Calculated properties

cubic AlSc (Pm-3m, cubic), Os dissolved, rich limits set by the pure elements or spontaneous vacancies, ignoring other compounds by RPBE on r2SCAN geometries (remark: the same calculation in r2SCAN missed its lab check; this route is in doubt) -> equilibrium activation energy Q for diffusion via Sc vacancies in the Sc-rich limit, measured from its lowest-energy site 4.37 eV, equilibrium activation energy for diffusion by the Sc vacancy mechanism, relative to its most stable site (Al-rich limit) 1.77 eV